Formula	Space group	Functional	Result
Y3PdAl5	P-62m	r2SCAN	interband ε2 (3 eV) 12; interband ε2 (5 eV) 7.8
CdNa₂PuS₄	P2/m	r2SCAN	electron density of states mass 10 m_e; effective density of conduction states at 300 K 8.4e+20 per cm³; distance to the next conduction band of its spin 0.00 eV; hole mass 1.8 m_e; hole density of states mass 2.1 m_e; effective density of valence states at 300 K 7.4e+19 per cm³